Compound	Functional	Remark	Result
gas-phase reaction AuCl(PH3) → AuCl + PH3	a collision-limit estimate on ωB97M(2)//PBE0-D3(BJ)	not checked against measurements	upper bound on log10(k∞/s⁻¹) at 200 °C -8.3; upper bound on log10(k∞/s⁻¹) at 300 °C -3.8; upper bound on log10(k∞/s⁻¹) at 400 °C -0.6
gas-phase reaction SnH3Ph → SnH3 + Ph	a collision-limit estimate on CCSD(T)//PBE0-D3(BJ)	not checked against measurements	upper bound on log10(k∞/s⁻¹) at 200 °C -18.4; upper bound on log10(k∞/s⁻¹) at 300 °C -12.1; upper bound on log10(k∞/s⁻¹) at 400 °C -7.7
gas-phase reaction TiMe(OMe)3 → Ti(OMe)3 + Me	a collision-limit estimate on CCSD(T)//PBE0-D3(BJ)	not checked against measurements	upper bound on log10(k∞/s⁻¹) at 200 °C -6.8; upper bound on log10(k∞/s⁻¹) at 300 °C -2.1; upper bound on log10(k∞/s⁻¹) at 400 °C 1.2
gas-phase reaction [GeI2]2 → 2 GeI2	a collision-limit estimate on ωB97M-V//PBE0-D3(BJ)	not checked against measurements	upper bound on log10(k∞/s⁻¹) at 200 °C 9.0; upper bound on log10(k∞/s⁻¹) at 300 °C 10.8; upper bound on log10(k∞/s⁻¹) at 400 °C 12.0
gas-phase reaction [Cu(OH)]2 → 2 Cu(OH)	a collision-limit estimate on PBE0-D3(BJ)	not checked against measurements	upper bound on log10(k∞/s⁻¹) at 200 °C -4.6; upper bound on log10(k∞/s⁻¹) at 300 °C -0.9; upper bound on log10(k∞/s⁻¹) at 400 °C 1.7
gas-phase reaction TiCp2Br2 → TiCp2Br + Br	a collision-limit estimate on ωB97M(2)//PBE0-D3(BJ)	not checked against measurements	upper bound on log10(k∞/s⁻¹) at 200 °C -12.0; upper bound on log10(k∞/s⁻¹) at 300 °C -6.9; upper bound on log10(k∞/s⁻¹) at 400 °C -3.3
gas-phase reaction SeMe(iBu) → SeMe + iBu	a collision-limit estimate on r2SCAN-D4//PBE0-D3(BJ)	not checked against measurements	upper bound on log10(k∞/s⁻¹) at 200 °C -7.2; upper bound on log10(k∞/s⁻¹) at 300 °C -2.6; upper bound on log10(k∞/s⁻¹) at 400 °C 0.6
gas-phase reaction TaF2 → TaF + F	a collision-limit estimate on PBE0-D3(BJ)	not checked against measurements; a ground state's spin is unsure; spin-orbit coupling is treated only roughly	upper bound on log10(k∞/s⁻¹) at 200 °C -57.1; upper bound on log10(k∞/s⁻¹) at 300 °C -44.3; upper bound on log10(k∞/s⁻¹) at 400 °C -35.4
gas-phase reaction TiCl2(OiPr)2 → TiCl2(OiPr) + OiPr	a collision-limit estimate on CCSD(T)//PBE0-D3(BJ)	not checked against measurements	upper bound on log10(k∞/s⁻¹) at 200 °C -25.9; upper bound on log10(k∞/s⁻¹) at 300 °C -17.8; upper bound on log10(k∞/s⁻¹) at 400 °C -12.1
the gas-phase reaction Sn(NMe2)(OiPr)3 → Sn(OiPr)3 + NMe2	a collision-limit estimate on ωB97M-V//PBE0-D3(BJ)	not checked against measurements	upper bound on log10(k∞/s⁻¹) at 200 °C -7.6; upper bound on log10(k∞/s⁻¹) at 300 °C -2.8; upper bound on log10(k∞/s⁻¹) at 400 °C 0.5
gas-phase reaction [Zn(SiMe3)2]2 → 2 Zn(SiMe3)2	a collision-limit estimate on ωB97M-V//PBE0-D3(BJ)	not checked against measurements; the dimer is a loose pair; at the collision or kT/h limit	upper bound on log10(k∞/s⁻¹) at 200 °C 13.0
gas-phase reaction SeHI → SeH + I	a collision-limit estimate on CCSD(T)//PBE0-D3(BJ)	not checked against measurements; spin-orbit coupling is treated only roughly	upper bound on log10(k∞/s⁻¹) at 200 °C -3.0; upper bound on log10(k∞/s⁻¹) at 300 °C 0.1; upper bound on log10(k∞/s⁻¹) at 400 °C 2.3